HfTaSe4 (space group P-3m1), neutral Ta vacancy, 36-atom cell; r2SCAN+D3(BJ); near-Fermi-level density of states (DOS, window half-width ≈ 0.4 eV) 0.334 states/eV per atom
LaBiO₄ (space group C2/c), (001) slab, thickness t = 4.1 Å; BLYP (remark: doubtful: it includes the strain energy of another functional's geometry); γ_surf 0.45 J/m²
Y₅ZrN₆ (space group C2/m); SevenNet-0 (machine-learned potential); VRH shear modulus G 92.45 GPa; E_Hill 231.8 GPa; Poisson's ratio ν_H in the Hill approximation 0.254; polycrystalline longitudinal sound velocity 6.839 km s⁻¹; v_t (polycrystal) 3.930 km s⁻¹; θ_D^el 535.0 K
Y2PdAs2 (space group P63mc), Ni substituting for Pd, 1 in 8; MACE-MPA-0 (machine-learned potential); energy of substitution 0.23 eV
YAuBi2, (101) film, about 8 Å thick ({112} on the underlying tetragonal axes); PBEsol; computed bandgap 0.00 eV
PdNiF₆ (space group R3̄), (112̄0) slab, thickness t = 12.3 Å; r2SCAN; IP 8.57 eV
AlIn2Si3C3N3 (space group P31m); PBEsol; VRH shear modulus G 113.1 GPa; E_Hill 281.8 GPa; highest Γ-point phonon frequency of the simulation cell 788.4 cm^-1; enthalpy of mixing ΔH_mix from the P3m1 end members AlSiCN and InSiCN -10.46 meV/atom; Poisson's ratio ν_H in the Hill approximation 0.246; empirically estimated Vickers hardness 17.08 GPa
Zr₃W₃N₄ (space group C2); HSE06; near-Fermi-level density of states (DOS, window half-width ≈ 0.4 eV) 0.352 states/eV per atom
Zr₃N₂ (space group R3m), (112̄0) slab, thickness t = 6.4 Å; HSE06; computed bandgap 0.00 eV
MnCo₂Si (space group P4/mmm), V_Mn⁰ defect, 32-site supercell; r2SCAN; average displacement of first-nearest-neighbor atoms away from the defect site -0.025 Å; greatest distance moved by any host atom 0.031 Å
Sc₃Ru₃Ge₂Si (space group P6̄2m); HSE06 (remark: doubtful: it includes the strain energy of another functional's geometry); E_f -1.08 eV atom⁻¹
MgLa2MnO6 (space group R-3), Cu substituting for Mg, 1 in 4; HSE06 (remark: doubtful: it includes the strain energy of another functional's geometry); energy of substitution 4.94 eV